fcc Cu, uniaxial ε_[111] = +3%, ε⊥ = 0 / DFT-PBEsol (remark: doubtful) / elastic strain energy: 8.892 meV atom⁻¹
In4Se3S in R3m, biaxial ε∥ = -2.4%, (0001) plane / PBE+D3(BJ) (remark: doubtful) / elastic strain energy: 8.125 meV atom⁻¹
GaAl2N3 in P3m1, +1.5% (10-10) biaxial strain, out-of-plane dimension fixed / DFT-PBE / elastic strain energy: 6.953 meV atom⁻¹ / ⟨σ∥⟩ (tension positive): 6.500 GPa
Ti2V2CN in C2/m, +1% biaxial strain in the (001) plane / PET-OMAD-S (machine-learned potential) / elastic strain energy: 3.338 meV atom⁻¹ / ⟨σ∥⟩ (tension positive): 4.626 GPa
AlV in P-6m2, +1.5% (0001) biaxial strain, out-of-plane dimension fixed / MACE-MPA-0 (machine-learned potential) / elastic strain energy: 6.046 meV atom⁻¹ / ⟨σ∥⟩ (tension positive): 4.318 GPa
In3Ga in Cmmm, -4.5% (100) biaxial strain, out-of-plane dimension fixed / PET-OMat-S (machine-learned potential) / elastic strain energy: 32.23 meV atom⁻¹ / ⟨σ∥⟩ (tension positive): -5.014 GPa
SnGe7 in P3m1, +3% biaxial strain in the (0001) plane, other dimensions held / GFN1-xTB (tight binding) / elastic strain energy: 19.18 meV atom⁻¹ / ⟨σ∥⟩ (tension positive): 3.760 GPa
Cd5S4Te in R3m, -0.75% uniaxial strain along [0001] / DFT-PBEsol / elastic strain energy: 0.361 meV atom⁻¹ / uniaxial stress (tension positive): -0.483 GPa
ScInN2 in P-3m1, +2.4% uniaxial strain along [0001], other dimensions held / PET-MAD-S 1.6 (machine-learned potential) / elastic strain energy: 8.287 meV atom⁻¹ / uniaxial stress (tension positive): 9.061 GPa
Cr2FeCoO6 in R3, -0.5% biaxial strain in the (11-20) plane / SevenNet-0 (machine-learned potential) / elastic strain energy: 0.279 meV atom⁻¹ / ⟨σ∥⟩ (tension positive): -0.903 GPa
GeSc2Se2Te2 in Imm2, uniaxial strain ε = -0.5% along [010] / DFT-PBEsol / elastic strain energy: 0.367 meV atom⁻¹ / uniaxial stress (tension positive): -0.770 GPa
Sn2AsBr in Amm2, +1.5% uniaxial strain along [100] / rev-vdW-DF2 / elastic strain energy: 0.633 meV atom⁻¹ / uniaxial stress (tension positive): 0.594 GPa